Crystal  System  Functional  Remark  Result
clean copper (111) surface  bis(cyclopentadienyl)dimethylhafnium adsorbed on a full inhibitor layer of aniline (bound by aniline → C6H6N* + ½ H2; 5.4 per nm²), less one molecule per cell,, 1.48 nm² cell, gas at 10 Pa  transition-state theory on optB88-vdW//r²SCAN+rVV10  not checked against measurements; with estimated vibrations  log10 of the fractional coverage of physisorbed or chemisorbed intact molecules in equilibrium with the gas at 250 °C, not counting reactions -7.5
clean platinum (111) surface  reaction HfCl4 → HfCl3* + Cl* at a full inhibitor layer of pyridine (bound by pyridine → C5H4N* + ½ H2; 4.2 per nm²), 1.67 nm² cell, gas at 10 Pa  transition-state theory on rev-vdW-DF2//r²SCAN+rVV10  not checked against measurements; the inhibitors move aside, over an unknown barrier; with estimated vibrations  activation energy of the reaction from the adsorbed state, from the local Arrhenius slope at 250 °C 1.81 eV; lg(k/s⁻¹) for the reaction starting from the adsorbed state, 250 °C -4.3; common logarithm of the rate coefficient for the reverse process (per second) at 250 °C 12.2; log10(r_fwd / s⁻¹) per site at 250 °C, reverse reaction neglected -14.1
methylated amorphous SiO2 (a model of SiOCH), with 2.8 Si-CH3 and 1.4 OH per nm², carrying the product of O-H* + Mo(PhEt)2 → O-Mo(PhEt)(PhEt·H)*  reaction Mo(PhEt)(PhEt·H)* + H2 → MoH(PhEt)(PhEt·H)* + H* (with that H on an atom that held the fragment), 1.45 nm² cell, gas at 10 Pa  transition-state theory on HSE06-D3(BJ)//r²SCAN+rVV10  not checked against measurements; a by-product's leaving isn't counted; a lower path may exist; a product has no bond to the surface, and might desorb; one patch of a glass that a learned potential made; other bonds change too; the precursor's own reaction is doubtful; the product can fall back, so it assumes a further step that takes 1 s; the slab may have a lower form; with estimated vibrations  base-10 logarithm of the per-site net rate in s⁻¹ at 150 °C, assuming no competing reactions -10.3; base-10 logarithm of the per-site net rate in s⁻¹ at 250 °C, assuming no competing reactions -8.9; base-10 logarithm of the per-site net rate in s⁻¹ at 350 °C, assuming no competing reactions -9.3; base-10 logarithm of the per-site net rate in s⁻¹ at 450 °C, assuming no competing reactions -9.7
bare Mo(110)  reaction [C7H5O2]* + MoCl5 → Cl* + [C7H5O2]MoCl4* at a full inhibitor layer of benzoic acid (bound by PhCOOH → C7H5O2* + ½ H2; 2.0 per nm²), 1.54 nm² cell, gas at 10 Pa  transition-state theory on rev-vdW-DF2//r²SCAN+rVV10  not checked against measurements; a higher saddle may lie on the way; no saddle was found; the products lie above the transition state; with estimated vibrations  log10(r_fwd / s⁻¹) per site at 400 °C, reverse reaction neglected 4.1